First-principles data

According to HSE06 on r2SCAN geometries, an added La atom in a-AlN (energetically preferred site of each cell, arithmetic mean over cells) (remark: not checked against measurements; a learned potential made the glass) has a (1+/3+) level relative to the valence band maximum of 1.70 eV.
According to DD-RSH-CAM, substitutional P on the F site (P_F) in trigonal yttrium oxide fluoride (remark: an unsure finite-size correction; the host's gap may be too wide) has a (4+/6+) level relative to the valence band maximum of 3.81 eV and a (4+/6+) level's depth below the conduction band minimum of 4.71 eV.
At the r2SCAN+rVV10 with spin–orbit coupling level, the intra-sublayer Se divacancy in free-standing 1T-phase monolayer PtSe2 (remark: such values missed their lab check) shows a (2-/1-) level relative to the valence band maximum of 2.00 eV, a (2-/1-) level's depth below the conduction band minimum of -0.60 eV and an ε(-1/-2) vs. vacuum of -3.75 eV.
At the DD-RSH-CAM level, substitutional Y on the Mg site (Y_Mg) in rutile magnesium difluoride (remark: a lower state may be missing; the host's gap may be too wide; this method missed its lab check) shows a (0/1+) level relative to the valence band maximum of 12.15 eV, a (0/1+) level's depth below the conduction band minimum of 2.06 eV, a (1-/0) level relative to the valence band maximum of 13.31 eV and a (1-/0) level's depth below the conduction band minimum of 0.89 eV.
According to DD-r2SCAN, the H-vacancy pair (H_i–V_B) in boron nitride (F-43m) (ground-state configuration in each charge state) (remark: not checked against measurements) has a (2-/1-) level relative to the valence band maximum of 2.95 eV, a dε(-1/-2)/dP, referenced to the VBM of 3 meV/GPa and a pressure coefficient of the (-1/-2) transition level relative to the conduction band, as depth below the CBM of 0 meV/GPa.
According to HSE06, interstitial Li in Dy2O3 (Ia-3) (remark: a lower state may be missing; the carriers may be the host's own; the host's gap may be too narrow; this method missed its lab check; 4f levels left out) has a (0/1+) level relative to the valence band maximum of 5.00 eV and a (0/1+) level's depth below the conduction band minimum of 0.48 eV.
At the r2SCAN+rVV10 with HSE06 band edges level, substitutional Ni on the Mo site (Ni_Mo) in molybdenite (moly disulfide) (P63/mmc) (remark: less sure for a partly filled d or f shell; a charge may not be stable; this method missed its lab check) shows a (0/1+) level relative to the valence band maximum of 0.06 eV and a (0/1+) level's depth below the conduction band minimum of 1.42 eV.
At the dielectric-dependent range-separated hybrid r2SCAN level, Cu adatom on a freestanding 2H-WSe2 monolayer (remark: such values missed their lab check) shows a (0/1+) level relative to the valence band maximum of 1.40 eV, a (0/1+) level's depth below the conduction band minimum of 1.18 eV, an ε(+1/0) vs. vacuum of -4.37 eV, a (1-/0) level relative to the valence band maximum of 2.42 eV, a (1-/0) level's depth below the conduction band minimum of 0.16 eV and an ε(0/-1) vs. vacuum of -3.35 eV.
According to rev-vdW-DF2, Hf on Mo's site in free-standing monolayer 2H-MoSe2 (remark: such values missed their lab check) has a (2-/1-) level relative to the valence band maximum of 1.32 eV, a (2-/1-) level's depth below the conduction band minimum of 0.17 eV and an ε(-1/-2) vs. vacuum of -4.21 eV.
According to DD-RSH-CAM, Cr on Ti's site in tetragonal PbTiO3 (P4mm) (remark: less sure for a partly filled d or f shell; this method missed its lab check) has a (1-/0) level relative to the valence band maximum of 0.60 eV and a (1-/0) level's depth below the conduction band minimum of 3.28 eV.
At the HSE06 level, Sb on Si's site in Si2CN4 (Aea2) (remark: a charge may not be stable; the host's gap may be too narrow; this method missed its lab check) shows a (0/1+) level relative to the valence band maximum of 2.13 eV, a (0/1+) level's depth below the conduction band minimum of 3.69 eV, a (1-/0) level relative to the valence band maximum of 2.14 eV and a (1-/0) level's depth below the conduction band minimum of 3.67 eV.
At the HISS level, Au on Si's site in β-Si3N4 (P63/m) (net spin 1 μB at charge -2 and 0 μB at charge -3) (remark: this method missed its lab check) shows a (3-/2-) level relative to the valence band maximum of 4.05 eV and a (3-/2-) level's depth below the conduction band minimum of 2.58 eV.
At the dielectric-dependent range-separated hybrid r2SCAN level, Si substitutional at the Mo site of freestanding single-layer MoSi2N4 (remark: such values missed their lab check) shows a (2-/1-) level relative to the valence band maximum of 2.18 eV, a (2-/1-) level's depth below the conduction band minimum of 0.67 eV and an ε(-1/-2) vs. vacuum of -3.84 eV.
At the DD-r2SCAN level, a zirconium–oxygen divacancy (V_Zr–V_O) in ordered Hf0.5Zr0.5O2 (Pc) (alloy with ordered site occupancies, energetically preferred defect structure taken separately for each charge) (remark: not checked against measurements) shows a (3-/2-) level relative to the valence band maximum of 5.37 eV, a dε(-2/-3)/dP, referenced to the VBM of 5 meV/GPa and a pressure coefficient of the (-2/-3) transition level relative to the conduction band, as depth below the CBM of 8 meV/GPa.
According to DD-RSH-CAM, interstitial Fe in HfO2 (P42/nmc) (remark: a lower state may be missing; less sure for a partly filled d or f shell; this method missed its lab check) has a (3+/5+) level relative to the valence band maximum of 2.41 eV, a (3+/5+) level's depth below the conduction band minimum of 4.91 eV, a (2+/3+) level relative to the valence band maximum of 3.60 eV, a (2+/3+) level's depth below the conduction band minimum of 3.71 eV, a (1+/2+) level relative to the valence band maximum of 4.91 eV and a (1+/2+) level's depth below the conduction band minimum of 2.40 eV.
At the DD-r2SCAN level, the Li-Li pair (Li_Ga–Li_Ga) in monoclinic gallium sesquioxide (ground-state configuration in each charge state) (remark: not checked against measurements) shows a (1-/0) level relative to the valence band maximum of 2.61 eV, a dε(0/-1)/dP, referenced to the VBM of -6 meV/GPa and a pressure coefficient of the (0/-1) transition level relative to the conduction band, as depth below the CBM of 51 meV/GPa.
At the HSE06 level, substitutional C on the Se site (C_Se) in alpha-germanium(II) selenide (Pnma) (remark: may be too deep; a charge may not be stable) shows a (2-/1-) level relative to the valence band maximum of 0.32 eV and a (2-/1-) level's depth below the conduction band minimum of 1.04 eV.
According to G0W0@r2SCAN + r2SCAN relaxation energies, substitutional Si on the O site (Si_O) in argutite (germanium(IV) oxide) (remark: an unsure finite-size correction; the host's gap may be too narrow; the carriers probably lie mostly on the host's atoms; not converged with the cell's size; not checked against measurements) has a (2+/4+) level relative to the valence band maximum of 2.60 eV.
At the HSE06 + a hydrogenic model with r2SCAN's band mass level, a Mn interstitial defect (Mn_i) in beta-carborundum (remark: a lower state may be missing; less sure for a partly filled d or f shell; this method missed its lab check) shows a (0/1+) level relative to the valence band maximum of 2.19 eV and a (0/1+) level's depth below the conduction band minimum of 0.04 eV.
At the r2SCAN with HSE06 band edges + a hydrogenic model with r2SCAN's band mass level, substitutional B on the O site (B_O) in cubic strontium titanium trioxide (Pm-3m) (remark: an unsure finite-size correction; the host's gap is unsure) shows a (4+/5+) level relative to the valence band maximum of 3.31 eV and a (4+/5+) level's depth below the conduction band minimum of 0.02 eV.
According to r2SCAN with HSE06 band edges + a polaron self-interaction correction, a F interstitial defect (F_i) in zinc monoxide (remark: a lower state may be missing; the host's gap may be too narrow) has a (1-/0) level relative to the valence band maximum of 0.91 eV and a (1-/0) level's depth below the conduction band minimum of 1.63 eV.
According to DD-r2SCAN, a vacancy of Ge next to interstitial H in diamond-cubic Ge (Fd-3m) (net spin 1 μB at charge -2 and 0 μB at charge -3) (remark: less sure for a partly filled level) has a (3-/2-) level relative to the valence band maximum of 0.59 eV and a (3-/2-) level's depth below the conduction band minimum of 0.11 eV.
At the HSE06 level, the vacancy-Si pair (V_O–Si_Al) in corundum (aluminum(III) oxide) (ground-state configuration in each charge state) (remark: not checked against measurements) shows a (2-/1-) level relative to the valence band maximum of 6.91 eV, a dε(-1/-2)/dP, referenced to the VBM of 33 meV/GPa and a pressure coefficient of the (-1/-2) transition level relative to the conduction band, as depth below the CBM of 18 meV/GPa.
According to r²SCAN, interstitial Si in α-quartz SiO2 (P3221) (in its lowest form at each charge) (remark: a doubtful state; not checked against measurements) has a (1+/2+) level relative to the valence band maximum of 2.91 eV.